{"formula": "KGe3P3", "sg": "Pnma", "xc": "r2SCAN+rVV10", "magnetic moment per atom [μB per atom]": 0.0}
{"formula": "HgHfB", "sg": "P-3m1, #164", "xc": "r2SCAN+rVV10", "mean atomic volume [Å3/atom]": 15}
{"formula": "BaCaH4", "sg": "P21/c", "case": "(010) surface", "xc": "r2SCAN meta-GGA", "E_vac − E_VBM [eV]": 4.5}
{"formula": "Ga₄Nb₉C₈", "sg": "R-3m, #166", "case": "He at an interstitial site", "xc": "r2SCAN meta-GGA", "binding energy for single-He insertion [eV]": -1.34, "ΔV on adding one He atom [Å3]": 2.4, "M_tot(host cell + one He atom) − M_tot(host cell) [μB]": 0.00}